- TiCoGe (P63mc): WC density of electronic states g(E) within roughly 0.2 eV on either side of the Fermi level 1.014 states/eV per atom
- Sc3Pd2Ga4 (#174): PBEsol density of electronic states g(E) within roughly 0.2 eV on either side of the Fermi level 0.358 states/eV per atom, G_Hill 57.27 GPa, Young's modulus E in the Hill approximation 146.4 GPa, c11 195.7 GPa, c12 67.29 GPa, c13 90.37 GPa
- Ti (#166), ε_[1-100] = +1.6%, uniaxial: r²SCAN density of electronic states g(E) within roughly 0.2 eV on either side of the Fermi level 1.110 states/eV per atom, mean carrier speed at the Fermi energy 2.949 10⁵ m/s, strain-induced change in total energy 1.563 meV per atom, uniaxial stress (+ tensile, − compressive) 1.961 GPa
- HfSnSe4 (#12), constrained to the HfSnS4 lattice: rev-vdW-DF2 (remark: doubtful) density of electronic states g(E) within roughly 0.2 eV on either side of the Fermi level 0.291 states/eV per atom